Computed values

germanium (space group Fd$\bar{3}$m, No. 227), ordered alloy with Al substituting for 1 of 16 Ge atoms, cell formula Ge$_{15}$Al, SG F$\bar{4}$3m, charge 0, tensile axis [111], other σ$_{ij}$ = 0
functional: HSE06 on r2SCAN geometries
remark: on a coarse k-mesh that may miss the band edges
band gap (from the highest filled to the lowest empty level, so zero if the guest adds carriers, at r2SCAN's highest stress): 0.00 eV